{"compound": "amorphous SiO2 with 4.1 OH/nm²", "system": "GaCl3 adsorbed, 1.45 nm² cell", "method": "transition-state theory on r2SCAN+rVV10", "remark": "not checked against measurements; one patch of a glass that a learned potential made; the slab has a lower form", "Arrhenius desorption activation energy of the intact molecule at 250 °C [eV]": 1.29, "log10(ν_des / s⁻¹) for desorption of the intact molecule at 250 °C": 16.9, "log10 of the rate constant for non-dissociative desorption in s⁻¹ at 150 °C": 1.5, "log10 of the rate constant for non-dissociative desorption in s⁻¹ at 250 °C": 4.5, "log10 of the rate constant for non-dissociative desorption in s⁻¹ at 350 °C": 6.5, "log10 of the rate constant for non-dissociative desorption in s⁻¹ at 450 °C": 7.9}